Simulation summary

## baddeleyite-type HfO2, substitutional strontium impurity at the hafnium site (Sr(Hf)), net magnetization 0 μB (q = 0), 1 μB (q = -1), metastable geometry for q = 0
r2SCAN results
remark: one charge is never the lowest (negative U); such values missed their lab check
effective phonon energy (charge 0, along the 0/-1 configuration coordinate): 39 meV
relaxation energy (charge -1, from the geometry of charge 0): 3.93 eV
Huang Rhys factor (charge -1, from the geometry of charge 0): 140
effective phonon energy (charge -1, along the 0/-1 configuration coordinate): 26 meV

## gas-phase dissociative ionization e⁻ + HiPr-amd → (CH3)2CHNC(CH3)NH + iPr⁺ + 2 e⁻, parent molecule: N,N'-diisopropylacetamidine
B2GP-PLYP-D3(BJ)//ωB97X-D3(BJ) results
remark: this method's mean absolute error is over its lab check's limit
thermochemical threshold energy at 0 K: 10.77 eV